First-principles data

PBEsol + Boltzmann transport with a constant relaxation time gives Pd7Ga3 in C2/m, #12 (structure optimized with r2SCAN, axes chosen so that a > c > b) (remark: the same calculation in r2SCAN missed its lab check on Hall coefficients for a constant mean free path; so anisotropic that a polycrystal's value can lie far from the mean) an ordinary Hall effect (OHE) coefficient averaged over orientations at 295 K (weak field, negative for electrons) of 1.03 ×10⁻¹⁰ m³/C.

r2SCAN predicts that an In atom (bonded to 5 O; to 4 O without the defect; 2.88 Å from the defect) at interstitial H (charge -1; as H on metal; nearest metals In at 1.8 Å, Ga at 2.7 Å, Zn at 2.9 Å, Ga at 2.9 Å and In at 2.9 Å) in a-InGaZnO4 model prepared by cooling at 3 K/ps (remark: such values missed their lab check, which had only other elements; a learned potential made the glass; usually not the lowest form at this charge; includes a lasting rearrangement of the glass) has an indium-115 quadrupolar coupling C_Q of -324 MHz and a quadrupolar asymmetry of 0.79.

harmonic transition-state theory on r2SCAN+rVV10//rev-vdW-DF2 gives P2(a) → 2 P(a) on IrSi(011) (Si termination, b < a < c) (remark: the same calculation in rev-vdW-DF2 missed its lab check on barriers) a log10 of the forward rate constant in s⁻¹ at 200 °C of 4.4, a log10 of the forward rate constant in s⁻¹ at 300 °C of 5.9, a log10 of the forward rate constant in s⁻¹ at 400 °C of 6.9 and a log10 of the reverse rate coefficient in s⁻¹ per surface site at 300 °C, for unit coverages of the reacting species of 6.9.

r2SCAN+rVV10 gives zinc and silicon co-doped Al0.75Sc0.25N, hexagonal BN-like polymorph with planarity enforced, 2.08% and 2.08% of cation sites respectively (fully relaxed, single Al34Sc12SiZnN48 SQS) a cell volume normalised by the number of cation sites of 21.19 Å³ and an axial ratio c/a of 1.253.

harmonic transition-state theory on optB88-vdW//rev-vdW-DF2 gives the reaction cyclo[C(CH3)(O)CHCHCHCH]* → (MeCp)* + O* on Ru(0001) (remark: the same calculation in rev-vdW-DF2 missed its lab check on barriers) a log10 of the forward rate constant in s⁻¹ at 200 °C of 11.6, a log10 of the forward rate constant in s⁻¹ at 300 °C of 11.8, a log10 of the forward rate constant in s⁻¹ at 400 °C of 12.0 and a log10 of the reverse rate coefficient in s⁻¹ per surface site at 300 °C, for unit coverages of the reacting species of -1.4.

r2SCAN+rVV10 predicts that a Ti atom (in I3Ti; bonded to 3 I, and to 3 O of the surface) of reacted TiI4 (split into I3Ti (on Al and O) and I (on Al)) on clean α-Al2O3(0001) (surface coverage 0.73 nm⁻²) (remark: other products may be lower) has a shortest Ti–I bond length of 2.85 Å, a longest Ti-I bond distance of 2.87 Å, a shortest Ti–O_surf bond distance of 1.90 Å, a largest Ti(adsorbate)–O(surface) bond distance of 1.91 Å and a height above the topmost non-hydrogen atom of the adsorbate-free surface of 1.2 Å.

transition-state theory on r2SCAN+rVV10 predicts that the Au monomer at an A step (square microfacet) on Cu(111) (remark: this method missed its lab check on barriers; the prefactor is assumed, and may be tenfold off) has an exchange rate per path for step descent at 25 °C of 6.1e+06 s⁻¹, an exchange rate per path for step descent at 100 °C of 7e+07 s⁻¹, an exchange rate per path for step descent at 250 °C of 1.1e+09 s⁻¹ and an exchange rate per path for step descent at 400 °C of 5.3e+09 s⁻¹.

rev-vdW-DF2//r2SCAN+rVV10 gives TaCl5 adsorbed on dried amorphous SiO2, with strained, exposed Si and 1.4 free OH per nm² (coverage 0.69 per nm², reacted: its Ta on 1 O, 1 of its Cl on 1 Si, inserted into a surface bond, and in the surface 1 Si-O bond opened) (remark: the same calculation in r2SCAN+rVV10 missed its lab check; one small patch, and a learned potential made the glass; the surface is metastable, as it has a lower form; other products may be lower) an adsorption energy of the reacted state relative to the gas-phase molecule (negative if exothermic) of -1.77 eV.

rev-vdW-DF2 gives Mo(NH2)F5* decomposition to Mo(NH2)F4* + F* over Mo/N-terminated β-Mo2N(001) (remark: this method missed its lab check) an energy barrier for the surface reaction from the adsorbed initial state of 0.22 eV.

ωB97M-V//ωB97X-D3(BJ) gives SiH(SH)⁻(g) → SiH(g) + SH⁻(g) (remark: not checked against measurements) an E_diss at 0 K of 2.30 eV.

r2SCAN+rVV10//rev-vdW-DF2 predicts that Ir(EtCp)(cod) adsorbed on Ir(111) precovered with 5.0 O per nm² (1.61 nm² cell, cod: 1,5-cyclooctadiene) (remark: the same calculation in rev-vdW-DF2 missed its lab check on clean surfaces) has an E_ad (negative = bound) of -1.85 eV and a ΔΔE_ads vs. clean surface (positive = weaker binding) of -0.20 eV.

rev-vdW-DF2 gives the band of the bend of GeH bonded to two Ge and Si (2 modes per cell) at the reacting site after the step Si-H* + Hf(NMe2)4 → Si-Hf(NMe2)3* + HNMe2 on H-terminated Si0.5Ge0.5(100)-(2×1) (one H per dimer atom) (cell area 1.2 nm²) (remark: one random arrangement of the alloy; the product may have lower forms) an intensity-weighted centroid of the harmonic frequencies of 550 cm^-1.

HSE06 (partly with r2SCAN force constants) + T-matrix and Boltzmann transport predicts that a hydrogen dopant on an oxygen site in monoclinic hafnium dioxide in P2_1/c, #14 (three-coordinate oxygen site, charge state +1, defect density 1 × 10^20 cm^-3, without electron-phonon scattering, orientationally averaged) (remark: the same calculation in r2SCAN missed its lab check on dopants that give free carriers; the defect's scattering is probably a little low; the host's anharmonic force constants fit less well than usual) has a lattice thermal conductivity (T = 300 K, boundary mean free path Λ_b = 20 nm) of 5.08 W/m·K, a lattice thermal conductivity (T = 300 K, boundary mean free path Λ_b = 100 nm) of 7.80 W/m·K and a lattice thermal conductivity (T = 300 K, boundary mean free path Λ_b = 1000 nm) of 10.8 W/m·K.

ωB97M-V//ωB97X-D3(BJ) predicts that dissociative electron ionisation of an isolated WHF3 molecule giving neutral WF3, H⁺ and 2 outgoing electrons (remark: not checked against measurements; a ground state's spin is unsure) has a thermodynamic threshold energy at 0 K of 16.35 eV.

HSE06-D3(BJ)//r2SCAN+rVV10 predicts that the reaction SiCl2(g) + Cl* → SiCl3* (insertion in a surface bond) at a surface Si atom on Cl-terminated Si(001)-(2×1) under +1.5% in-plane strain (2.44 nm² surface cell) (remark: not checked against measurements) has a barrier height referenced to the adsorbed state of 0.30 eV, an E_TS relative to separated reactants of -0.07 eV, a ΔE‡_rev of 1.77 eV and an overall activation energy, largest rise from any state to a later one of 0.30 eV.

rev-vdW-DF2//r2SCAN+rVV10 predicts that the reaction [C4H9S]* + SiH3(NiPr2) → NiPr2* + [C4H9S]SiH3 (SiH3(NiPr2) = (diisopropylamino)silane) at a full inhibitor layer of butanethiol (bound by BuSH → C4H9S* + ½ H2; 5.9 per nm²) on bare Mo(110) (1.54 nm² cell) (remark: not checked against measurements; from a constrained structure, not a true saddle) has an E_TS relative to the separated reactants of 7.15 eV and a surface reaction barrier starting from the adsorbed state of 7.53 eV.